r2SCAN+rVV10 gives a Ge1 Te4 Tl2(301) slab (Pnma) (remark: perhaps lowered by a distortion) a γ_surf of 0.33 J m⁻².